DFT-PBEsol run on (110)-oriented silicon with hydrogen surface termination outside the reaction site, band of the bend of SiH bonded to three Si (4 modes per cell) at the reacting site after the step SiH2Cl2(g) → SiH2Cl* + Cl* (at two bonded surface atoms (bare Si and bare Si)), computational cell 1.3 nm² in area (remark: not checked against measurements; the product may have lower forms; rough, from few k-points) finished: sum of the two in-plane components of the infrared intensity per cell = 980 km/mol
DFT-PBEsol run on amorphous SiO2 with 4.1 OH/nm², band of the antisymmetric Si-O stretch of O bonded to two Si (mixed with the rock of CH3 bonded to N; one mode per cell) at the reacting site after the step O-H* + SiMe3(NMe2) → O-SiMe2(NMe2)* + CH4, computational cell 1.5 nm² in area (remark: not checked against measurements; one small patch, and a learned potential made the glass; the product may have lower forms; rough, from few k-points) finished: sum of the two in-plane components of the infrared intensity per cell = 410 km/mol